Simulation summary

compound, space group, system, method, remark, result
3C-silicon carbide, F4̄3m, "B-on-Si substitution neighboring a B-on-Si substitution (B(Si)–B(Si)), 3C polytype, charge -1, spin 1/2, about Cs symmetry, nucleus: C with 4 Si at 1.88 to 1.90 Å, 2.96 Å from the atom with the most spin, mean of 2 alike", r2SCAN on HSE06 geometries, -, integrated spin magnetization in the atom's Voronoi volume 0.037 electrons
gallium nitride (GaN), -, "Mn-on-Ga substitution neighboring a Sc-on-Ga substitution (Mn(Ga)–Sc(Ga)), charge +1, spin 3/2, about Cs symmetry, nucleus: Ga with 4 N at 1.93 to 1.98 Å, 3.25 Å from the atom with the most spin, mean of 2 alike", DD-PBE0 on HSE06 geometries, -, integrated spin magnetization in the atom's Voronoi volume 0.006 electrons
monoclinic zirconium dioxide, P2₁/c, "Ta-on-Zr substitution neighboring an Y-on-Zr substitution (Ta(Zr)–Y(Zr)), charge -1, spin 1/2, about C1 symmetry, nucleus: Y with 7 O at 2.18 to 2.37 Å, part of the defect, 3.34 Å from the atom with the most spin", r2SCAN on HSE06 geometries, -, integrated spin magnetization in the atom's Voronoi volume 0.001 electrons
cubic yttria, -, "Fe-on-Y substitution (Fe(Y)), charge +2, spin 3/2, on the Y site with 6 O at a mean 2.28 Å, about S6 symmetry, nucleus: Fe with 6 O at 1.94 Å, part of the defect and with the most spin", r2SCAN on HSE06 geometries, -, integrated spin magnetization in the atom's Voronoi volume 2.863 electrons
beta-silicon nitride, -, "B-on-Si substitution neighboring a Si-on-N antisite defect (B(Si)–Si(N)), charge +1, spin 1/2, on the N site with 3 Si at a mean 1.73 Å, about C1 symmetry, nucleus: Si with 1 N at 1.94 Å, 1 B at 2.17 Å and 2 Si at 2.21 Å, part of the defect and with the most spin", PBEsol on HSE06 geometries, -, integrated spin magnetization in the atom's Voronoi volume 0.321 electrons
monoclinic HfO2, P21/c, "Sn on Hf's site next to interstitial N, charge +2, spin 1/2, about C1 symmetry, nucleus: Hf with 7 O at 2.02 to 2.26 Å and 1 N at 2.94 Å, 2.94 Å from the atom with the most spin", DD-PBE0 on HSE06 geometries, -, integrated spin magnetization in the atom's Voronoi volume 0.006 electrons
c-boron nitride, -, "C-on-N substitution neighboring a S-on-N substitution (C(N)–S(N)), charge +1, spin 1/2, about Cs symmetry, nucleus: N with 4 B at 1.53 to 1.59 Å, 2.57 Å from the atom with the most spin, mean of 2 alike", r2SCAN on HSE06 geometries, -, integrated spin magnetization in the atom's Voronoi volume 0.027 electrons
hexagonal lanthana, P3̄m1, "oxygen divacancy (Va(O)–Va(O)), charge +1, spin 1/2, on the O site with 6 La at a mean 2.73 Å and the O site with 4 La at a mean 2.39 Å, about Cs symmetry, nucleus: La with 6 O at 2.33 to 2.74 Å, 6.94 Å from the atom with the most spin", DD-PBE0 on HSE06 geometries, -, integrated spin magnetization in the atom's Voronoi volume 0.081 electrons
wurtzite AlN, P63mc, "Se on N's site, charge 0, spin 1/2, about Cs symmetry, nucleus: Se with 4 Al at 2.28 to 2.36 Å, part of the defect, 2.36 Å from the atom with the most spin", r2SCAN on HSE06 geometries, -, integrated spin magnetization in the atom's Voronoi volume 0.000 electrons
zinc oxide (ZnO), -, "Ag-on-Zn substitution neighboring a F-on-O substitution (Ag(Zn)–F(O)), charge +1, spin 1/2, about Cs symmetry, nucleus: Ag with 3 O at 2.05 to 2.14 Å, part of the defect and with the most spin", r2SCAN on HSE06 geometries, -, integrated spin magnetization in the atom's Voronoi volume 0.363 electrons
alpha-quartz SiO2, P3221, "Tc on Si's site, charge +1, spin 1, about C2 symmetry, nucleus: Tc with 4 O at 1.80 Å, part of the defect and with the most spin", HSE06 hybrid DFT, -, integrated spin magnetization in the atom's Voronoi volume 1.379 electrons; PAW-sphere s spin population of the atom 0.005 electrons; local p-channel spin population (PAW-sphere projection) -0.006 electrons; d contribution to the site's PAW-sphere spin magnetisation 1.364 electrons; f-projected spin magnetization within the atom's PAW sphere -0.001 electrons
diamond cubic Si, Fd-3m, "Ga on Si's site next to interstitial Mn, charge 0, spin 2, about Cs symmetry, nucleus: Si with 4 Si at 2.33 to 2.42 Å and 1 Mn at 2.49 Å, 2.49 Å from the atom with the most spin, mean of 2 alike", HSE06 hybrid DFT, -, integrated spin magnetization in the atom's Voronoi volume 0.031 electrons; PAW-sphere s spin population of the atom -0.003 electrons; local p-channel spin population (PAW-sphere projection) 0.010 electrons; d contribution to the site's PAW-sphere spin magnetisation 0.003 electrons
HfZrO4, Pc, "Sc on Hf's site next to a vacancy of O, polar orthorhombic phase, Hf and Zr in alternate (001) planes, charge 0, spin 1/2, on the O site with 2 Hf and 1 Zr at a mean 2.11 Å, about C1 symmetry, nucleus: Sc with 6 O at 2.11 to 2.29 Å, part of the defect, 3.91 Å from the atom with the most spin", r2SCAN on HSE06 geometries, -, integrated spin magnetization in the atom's Voronoi volume 0.200 electrons
gallium phosphide (GaP), -, "Cr-on-Ga substitution (Cr(Ga)), charge -2, spin 5/2, about Td symmetry, nucleus: Ga with 4 P at 2.31 to 2.38 Å, 3.83 Å from the atom with the most spin, mean of 12 alike", PBEsol on HSE06 geometries, -, integrated spin magnetization in the atom's Voronoi volume 0.031 electrons
alpha-aluminum oxide, R3̄c, "Hf-on-Al substitution neighboring a La-on-Al substitution (Hf(Al)–La(Al)), charge 0, spin 1/2, about C3 symmetry, nucleus: Hf with 6 O at 2.06 to 2.11 Å, part of the defect and with the most spin", PBEsol on HSE06 geometries, -, integrated spin magnetization in the atom's Voronoi volume 0.474 electrons
zincblende Si₀.₅Ge₀.₅, F4̄3m, "Co-on-Si substitution (Co(Si)), an ordered alloy, charge -1, spin 1, about Cs symmetry, nucleus: Si with 4 Ge at 2.39 to 2.41 Å, 3.96 Å from the atom with the most spin", DD-PBE0 on HSE06 geometries, -, integrated spin magnetization in the atom's Voronoi volume 0.014 electrons
rutile tin dioxide, P4₂/mnm, "N-on-O substitution neighboring a N-on-O substitution (N(O)–N(O)), charge 0, spin 1, about C2h symmetry, nucleus: Sn with 5 O at 2.03 to 2.08 Å and 1 N at 2.10 Å, 2.1 Å from the atom with the most spin, mean of 2 alike", r2SCAN on HSE06 geometries, -, integrated spin magnetization in the atom's Voronoi volume -0.006 electrons
diamond (carbon), -, "substitutional As neighboring substitutional Be (As(C)–Be(C)), charge 0, spin 1/2, about C3v symmetry, nucleus: C with 3 C at 1.52 Å and 1 As at 1.80 Å, 1.8 Å from the atom with the most spin, mean of 3 alike", r2SCAN on HSE06 geometries, -, integrated spin magnetization in the atom's Voronoi volume 0.020 electrons
zircon-type hafnium silicate, -, "P-on-Si substitution neighboring a P-on-Si substitution (P(Si)–P(Si)), charge +1, spin 1/2, about C1 symmetry, nucleus: P with 4 O at 1.60 to 1.68 Å, part of the defect and with the most spin", DD-PBE0 on HSE06 geometries, this charge is never the stable one, integrated spin magnetization in the atom's Voronoi volume 0.481 electrons
diamond-cubic Ge, Fd-3m, "In on Ge's site next to S on Ge's site, at the measured lattice, charge 0, spin 1/2, about C3v symmetry, nucleus: Ge with 4 Ge at 2.45 to 2.46 Å, 2.45 Å from the atom with the most spin, mean of 6 alike", PBEsol on HSE06 geometries, the cell is far too small for this state; sensitive to the k-mesh, integrated spin magnetization in the atom's Voronoi volume 0.013 electrons